Computed values

[r2SCAN+rVV10] K₃SnAs₃ (Cm, no. 8): sunlight absorbed by an opaque piece = 74 %, daylight through a 10 nm film = 57 %, width of hyperbolic range = 0.00 eV, mean interband ε2 from 800 to 2500 nm = 1.8
[r2SCAN] Mg₁₀ZnIn₆ (P3̄1m, no. 162): mean Bader charge (Mg) = 1.44 e, mean Bader charge (Zn) = -1.56 e, mean Bader charge (In) = -2.14 e